Within SCAN+rVV10, Ge₇S₂Se₄Te in No. 160 is found to have a calculated widest gap near the Fermi level of 0.243 eV and a calculated gap between filled and empty levels of 0.243 eV.

Within DFT-HSE06, Cd-site Au (AuCd) (next to 1 S and 3 Se) in HgCd₅S₂Se₄ in No. 143 (1 in every 15 substituted) is found to have a calculated widest gap near the Fermi level of 0.741 eV, a calculated gap between filled and empty levels of 0.000 eV, a net spin moment of the cell of 1 μB and a largest spin moment on one atom of 0.192 μB.